DFT results

## La2CdSiO6 (P4/mmm)
WC results
remark: doubtful: it includes the strain energy of another functional's geometry
ΔE_f: -2.6 eV per atom

## ordered AlP0.6As0.4 (R3m)
PET-OMAD-S (machine-learned potential) results
ΔE_f: -0.5 eV per atom